DFT results

When interstitial molecular H2 in amorphous gallium zinc oxide (Ga:Zn = 1:5) (averaged over sites neighbouring voids) is calculated with HISS + transition-state theory with r2SCAN prefactors (remark: a learned potential made the glass; not checked against measurements), the log10(Γ/s⁻¹) of the minimum-barrier H2 → H(metal) + hydroxyl transition, q = 0, T = 100 °C is 4.4, the log10(Γ/s⁻¹) of the minimum-barrier H2 → H(metal) + hydroxyl transition, q = 0, T = 250 °C is 6.5 and the log10(Γ/s⁻¹) of the minimum-barrier H2 → H(metal) + hydroxyl transition, q = 0, T = 400 °C is 7.7.

We ran rev-vdW-DF2 on CH2NH* on Ru(0001) and found that its zero-point energy change on adsorption (ΔZPE) is 0.05 eV, its sum of net atomic Bader charges over the adsorbate is -0.47 e, its ΔWF on adsorption, 1.02 nm² per adsorbate is -0.47 eV and its upper end of the adsorbate's harmonic vibrational spectrum is 3322 cm-1.